Calculated properties

When the reaction Ru(tmm)(CO)3 → Ru(tmm)(CO)2* + CO* (Ru(tmm)(CO)3 = tricarbonyl(trimethylenemethane)ruthenium) at a full inhibitor layer of butanal (bound by butanal → C4H7O* + ½ H2; 5.6 per nm²), less one molecule per cell, on clean (100) surface of TiN (1.78 nm² of surface per supercell) is calculated with rev-vdW-DF2//r²SCAN+rVV10 (remark: not checked against measurements), the transition-state energy (relative to the separated reactants) is 2.30 eV, the activation barrier (from the adsorbed state) is 2.61 eV, the shift of the transition-state energy by the inhibitor (inhibited less uninhibited surface, each at its best site) is 2.60 eV and the reaction energy (from the separated reactants to the adsorbed products) is 0.81 eV.

We ran r²SCAN+rVV10 on the reaction Si-OH + NH3 → Si-NH2 + H2O of one molecule with one Si-OH bond in amorphous SiO2 with one OH group per six Si atoms (Si36O75H6 model) (for cleavage of one typical Si–O bond of length 1.61 Å, Si center bound to 4 O, departing O bound to 1 H and 1 Si, Si–O–H angle 119°) (remark: barely checked against measurements; the glass is a bond-switching model; probably about 0.2 eV too low, to judge by coupled cluster on molecules) and found that its transition-state energy (relative to the free gas and the empty glass) is 1.26 eV and its activation barrier (from the molecule's lowest state beside the bond) is 1.71 eV.

We ran r²SCAN+rVV10 on the reaction [C4H12NSi]* + Ru(tmm)(CO)3 → [C4H12NSi]Ru(tmm)(CO)2* + CO (Ru(tmm)(CO)3 = tricarbonyl(trimethylenemethane)ruthenium) at a full inhibitor layer of bis(dimethylamino)dimethylsilane (bound by SiMe2(NMe2)2 + H* → SiC4H12N* + C2H7N; 1.7 per nm²) on amorphous HfO2 with 6.7 OH per nm² (1.19 nm² cell) (remark: not checked against measurements; an unconfirmed saddle; one patch of a glass that a learned potential made) and found that its transition-state energy (relative to the separated reactants) is 1.56 eV and its activation barrier (from the adsorbed state) is 2.10 eV.

We ran r²SCAN+rVV10 on the reaction O-[C5H13O2Si]* + MoO2Cl2 → O-MoO2Cl* + [C5H13O2Si]Cl at a full inhibitor layer of trimethoxy(propyl)silane (bound by Si(nPr)(OMe)3 + H* → SiC5H13O2* + CH4O; 1.6 per nm²), less one molecule per cell, on OH-terminated amorphous Ta2O5 (4.7 OH nm⁻²) (1.27 nm² of surface per supercell) (remark: not checked against measurements; an unconfirmed saddle; one patch of a glass that a learned potential made; the slab has a lower form) and found that its transition-state energy (relative to the separated reactants) is 0.75 eV and its activation barrier (from the adsorbed state) is 1.92 eV.